Simulation summary

| Formula | Symmetry | Case | Functional | Result |
|---|---|---|---|---|
| alpha-Al2O3 | R-3c | Pd on Al's site, charge -2, spin 1/2, about C1 symmetry | PBEsol on HSE06 geometries | total spin-up minus spin-down population of the Al atoms 0.00 electrons; total spin-up minus spin-down population of the O atoms 0.28 electrons; total spin-up minus spin-down population of the Pd atoms 0.72 electrons |
| aluminum nitride | - | V(N)–B(Al) complex, charge 0, spin 1/2, about Cs symmetry | DD-PBE0 on HSE06 geometries | total spin-up minus spin-down population of the Al atoms 0.27 electrons; total spin-up minus spin-down population of the B atoms 0.52 electrons; total spin-up minus spin-down population of the N atoms 0.21 electrons |